Calculated properties

bare Ge(100)-p(2×2), buckled-dimer reconstruction, reaction SiH2(NEt2)2 → SiH2(NEt2)* + NEt2* (dissociative adsorption), 1.28 nm² cell / RPBE//r2SCAN+rVV10 (remark: r2SCAN+rVV10 missed its lab check on barriers; crowded by its periodic images) / transition-state energy relative to the adsorbed state 0.47 eV / saddle-point energy relative to the separated reactants 1.03 eV / reverse activation barrier E_a(rev) 0.39 eV / overall kinetic barrier (largest cumulative energy climb between any state and a later one) 1.03 eV
α-quartz SiO2(0001) with 9.7 geminal silanols per nm², etch step (*O)2SiF(OH) + HF(g) + H2O(g) → (*O)2SiF2 + H2O(g) + H2O(g) (HF replacing OH, with H2O as the proton's relay), 1.44 nm² cell / HSE06-D3(BJ)//r2SCAN+rVV10 with a ωB97M-V cluster correction (remark: r2SCAN+rVV10 missed its lab check on barriers) / intrinsic activation barrier (referenced to the adsorbed reactants) 0.97 eV / relative TS energy (separated reactants = 0) 0.00 eV / backward barrier from the surface-bound products 0.95 eV / ΔE_overall (maximum of later-state minus earlier-state energy, incl. desorption) 1.08 eV
β-Si3N4(0001) with 6.0 NH2 and 6.0 NH per nm², etch step (*N)SiF3 + HF(g) → *NH + SiF4(g) (HF breaking the last Si-N back bond; once the site has reacted with 2 HF; the site also has a dative bond), 1.50 nm² cell / ωB97M-V//r2SCAN+rVV10 with a CCSD(T) cluster correction (remark: r2SCAN+rVV10 missed its lab check on barriers; a higher saddle may lie on the way; other bonds change too; the reference surface relaxed to a lower form; the saddle covers only a later part of the step) / ΔE‡ relative to the adsorbed state 1.04 eV / transition-state energy vs. reactants at infinite separation 0.38 eV / max_(i<j) (E_j − E_i) along the reaction path, including desorption 1.04 eV
Si(110) with a monolayer of H (one on each outermost Si atom), etch step (*Si)(*SiH)2Si(OH) + H2O(g) + NH3(g) → (*SiH)2Si(OH)2 + *SiH + NH3(g) (H2O breaking the Si-Si back bond, with NH3 as the proton's relay), 1.25 nm² cell / rev-vdW-DF2//r2SCAN+rVV10 (remark: r2SCAN+rVV10 missed its lab check on barriers; a higher saddle may lie on the way; the saddle covers only a later part of the step) / intrinsic activation barrier (referenced to the adsorbed reactants) 1.56 eV / relative TS energy (separated reactants = 0) 0.67 eV
diamond(100)-(2×1), with one F on each dimer atom, etch step (*C)2(*CF)CF + F(g) → (*C)(*CF)CF2 + *C• (F• breaking the C-C back bond), 1.01 nm² cell / HSE06-D3(BJ)//r2SCAN+rVV10 with a CCSD(T) cluster correction (remark: this method missed its lab check on barriers; semilocal DFT tends to lower or remove radicals' barriers) / ΔE‡ relative to the adsorbed state 3.44 eV / transition-state energy vs. reactants at infinite separation 3.42 eV / barrier height for the reverse reaction 1.32 eV